DFT results

r2SCAN+rVV10 run on bare Ta(110), band of the C-C stretch of CH bonded to two C and Ru (the lower in wavenumber of 2 such; one mode per cell) at the reacting site after the step RuCp2 → Ru(C5H5)* + C5H5*, 1.2 nm² cell (remark: such values missed their lab check in r2SCAN+rVV10; the product may have lower forms) finished: harmonic frequency = 1131 cm^-1, harmonic wavenumber with deuterium substituted for hydrogen = 1074 cm^-1
PBEsol run on InGaZnO4 (amorphous, surface OH: 6.9 nm⁻²), band of the Ga-O stretch of OH bonded to Ga and Mo (one mode per cell) at the reacting site before the step O-H* + O-MoO2Cl* → (O)2MoO2* + HCl (earlier: MoO2Cl2 binds at O-H and loses Cl as HCl), 1.2 nm² cell (remark: such values missed their lab check in r2SCAN+rVV10; one small patch, and a learned potential made the glass) finished: harmonic frequency = 568 cm^-1
rev-vdW-DF2 run on SiO2 (amorphous, surface OH: 4.1 nm⁻²), band of the O-H stretch of weakly hydrogen-bonded OH bonded to Si (one mode per cell) at the reacting site after the step O-H* + O-MoOCl3* → (O)2MoOCl2* + HCl (earlier: MoOCl4 binds at O-H and loses Cl as HCl), 1.5 nm² cell (remark: such values missed their lab check in r2SCAN+rVV10; one small patch, and a learned potential made the glass; the product may have lower forms) finished: harmonic frequency = 3457 cm^-1
r2SCAN run on alpha-GaN, defect pair of calcium replacing gallium and interstitial beryllium, charge +1, C1 but nearly Cs symmetry, local vibrational mode: the 9th highest of 9 found about its light atoms, in a phonon gap (remark: its lab check passed, but had no case like this; further local modes may be missing) finished: harmonic vibrational frequency = 477 cm^-1